formula  symmetry  system  method  remark  result
wet-etch step in which aqueous F⁻ breaks the Si-O bond of the SiO2 cluster model Si(OH)F2-OSiH3  -  3 additional explicit H₂O, etchant at 1 mol L⁻¹, associative reaction path  ωB97M-V/C-PCM//B3LYP-D4  this method missed its lab check; no saddle was found, so a constrained structure stands in for it  G_rel of the 1st TS (forming Si–F bond, 25 °C, zero at separated reactants) 24.6 kJ mol⁻¹
Si dangling bond (backed by three O) with added O near the interface of SiO2 on Si(001)  -  3.1 Å from interface 1 on the amorphous SiO2 side  HISS  one site in one model; the site was built around H, so may be tight; a lower structure may be missing; the defect moves or rebonds away from this site; not checked against measurements  energy of passivation with O2 molecules as the source or sink of atoms (EF midway between the Si VBM and CBM, negative if exothermic) -3.93 eV; passivation reaction energy (negative if exothermic) from H2O, releasing H2 (Fermi level at mid-gap of Si) -1.17 eV
amorphous SiO2 with 4.1 OH per 100 Å² of surface  -  reaction [C4H12NSi]* + Mo(PhEt)2 → [C4H12NSi]Mo(PhEt)* + PhEt (Mo(PhEt)2 = bis(ethylbenzene)molybdenum) at a full inhibitor layer of bis(dimethylamino)dimethylsilane (bound by SiMe2(NMe2)2 + H* → SiC4H12N* + C2H7N; 2.1 per nm²), less one molecule per cell,, supercell area of 1.45 nm²  ωB97M-V//r2SCAN+rVV10  not checked against measurements; one patch of a glass that a learned potential made; the reference layer relaxed to a lower form; the slab has a lower form  reaction energy before product desorption, relative to the separated reactants 0.95 eV; ΔE, separated reactants → separated products 1.60 eV
adsorbate-free Ru (0001) facet  -  C atom (in C11H13Hf; bonded to H, 2 C and Hf, and to Ru of the surface; one of 2 alike) of reacted HfCp2Me2 (split into C11H13Hf (on Ru) and CH3 (on Ru)), adsorbed at an areal density of 0.99/nm²  r2SCAN ΔSCF on r2SCAN+rVV10 geometries  its lab check passed, but had no case like this; other products may be lower  binding energy of the C 1s photoemission line (zero at the Fermi level, calibrated using one measured line) 284.58 eV
amorphous InGaZnO4 of low density (5.53 g/cm³)  -  O atom (bonded to 3 In and 1 Zn; 3.78 Å from the defect) at interstitial H (charge +1; as a hydroxyl; nearest metals Zn at 2.4 Å, In at 2.6 Å, In at 2.7 Å, Ga at 2.9 Å and In at 3.4 Å)  HSE06 on r2SCAN geometries  such values missed their lab check; a learned potential made the glass; includes a lasting rearrangement of the glass  oxygen-17 quadrupolar coupling C_Q 2.28 MHz
a parallel bilayer of WSe2 in AbA BcB stacking  -  under a vertical pressure of 0.5 GPa, sites lettered from the bottom, anions in capitals  r2SCAN+rVV10  not checked against measurements  absolute Γ-point VBM position (referenced to the vacuum above) -5.216 eV; fraction of the VBM state localized on layer 1 from the bottom 47 %; fraction of the VBM state localized on layer 2 from the bottom 53 %; energy of the conduction band bottom at K with the top-side vacuum level set to zero -3.714 eV; share of the CBM partial charge density in layer 1 from the bottom 100 %; share of the CBM partial charge density in layer 2 from the bottom 0.00 %
a-In-Ga-O (cation ratio In:Ga = 1:1)  -  O atom (bonded to 2 In and 2 Ga at 1.88 to 2.40 Å), sample 4, generated by quenching, no defect introduced  HSE06 on r2SCAN geometries  such values missed their lab check; a learned potential made the glass  oxygen-17 quadrupolar coupling C_Q -2.11 MHz
HfO2  Pca2_1  lutetium substitutional on hafnium, N↑ − N↓ equivalent to 2 μB at q = +1 and 1 μB at q = 0  HISS  the same atoms are lower as another defect; such values missed their lab check  classical (Franck-Condon) emission energy for radiative electron capture at charge +1 4.67 eV; Franck-Condon photoionization energy for hole release from charge +1 2.30 eV
elementary step MoOCl4* + * → MoCl4* + O* on Mo(321)  -  -  r2SCAN+rVV10//rev-vdW-DF2  this method puts whole depositions too far uphill  ΔEr (each adsorbed species calculated separately) -0.71 eV
aqueous cleavage of the Si-Si bond of SiH(OH)-SiH2 in the ring SiH(OH)(SiH2)4 (a cluster model of amorphous silicon) by F⁻  -  3 additional explicit H₂O, etchant at 1 mol L⁻¹, associative reaction path  ωB97M-V/SMD//B3LYP-D4  this method missed its lab check  ΔG(separated reactants → reactant complex) at 25 °C 20.8 kJ mol⁻¹; G_rel of the 1st TS (forming Si–F bond, 25 °C, zero at separated reactants) 30.7 kJ mol⁻¹; G_rel of the 1st intermediate (adduct, T = 25 °C, referenced to separated reactants) 27.0 kJ mol⁻¹; ΔG(TS2, Si–Si cleavage) vs. separated reactants at 25 °C 36.4 kJ mol⁻¹; relative Gibbs energy ΔG of INT2 (bond cleaved, incoming group bound to the central atom, 25 °C, separated reactants as zero) 25.0 kJ mol⁻¹; G(TS3, H transfer) − G(isolated reactants) at 25 °C 28.7 kJ mol⁻¹
the first intermediate in the aqueous cleavage of the Ga-N bond of Ga(OH)2(H2O)-NHGa(OH)2(H2O) (a cluster model of GaN) by oxalic acid  -  3 further explicit waters, etchant at 1 mol/L, a path on which the metal first binds the new group; at this point: with the bond whole and a new group other than water on the metal  B3LYP-D4/C-PCM  -  r(Ga–N_leaving) 1.969 Å
NH2NH/Rh(211) adsorption system  -  -  RPBE//rev-vdW-DF2  the same calculation in rev-vdW-DF2 missed its lab check  formation energy relative to NH3(g) and H2(g) 1.30 eV